Simulation summary

* rutile SnO$_{2}$ in #136, tantalum–zinc defect pair (TaSn–ZnSn), charge +1, spin 1, about C1 symmetry, nucleus: Sn with 6 O at 2.02 to 2.21 Å, 3.69 Å from the atom with the most spin: HSE (remark: the isotropic part lacks core polarization) principal ¹¹⁹Sn hyperfine coupling constant of smallest magnitude 55.9 MHz, intermediate-magnitude principal value of the ¹¹⁹Sn hyperfine tensor 58.5 MHz, largest-magnitude principal value of the ¹¹⁹Sn hyperfine tensor 66.5 MHz